PBEsol+DMFT run on SrNi2Si in R-3m finished: largest long-lived d-shell local moment in the paramagnetic state = 0.054 μB, max. instantaneous d moment = 0.938 μB, quasiparticle mass renormalisation = 1.199
DFT-HSE06 run on Pd3NiSi2 in P-4m2 finished: C11 = 243.1 GPa, C12 = 150.3 GPa, C13 = 126.7 GPa, C33 = 279.9 GPa, C44 = 45.19 GPa